First-principles data

GGA-PBE predicts that HfZr3CN3 [Amm2] has a density of 8.572 g/cm³, a mean distance to the nearest neighbour of 2.286 Å, a lattice constant a of 3.259 Å, a lattice constant b of 9.222 Å, a lattice constant c of 6.525 Å and a mean distance from Hf to its 6 nearest neighbours of 2.284 Å.